Computed values

Formula & Case & Method & Remark & Reaction energy for filling the oxygen vacancy with ½F$_{2}$ (charge state 0 → +1, Fermi level at the CBM, negative if favorable) [eV] & Reaction energy for filling the oxygen vacancy with ½F$_{2}$ (charge state +2 → +1, Fermi level at the CBM, negative if favorable) [eV] \\
\hline
fluorine substituting for oxygen in amorphous InGaZnO$_{4}$ with a low density of 5.53 g/cm³ & where the host O had bonds of 1.86 Å to Ga, 1.96 Å to Zn and 2.11 Å to In & DFT-r2SCAN & a learned potential made the glass; not checked against measurements; one site in one model & -4.69 & -4.46 \\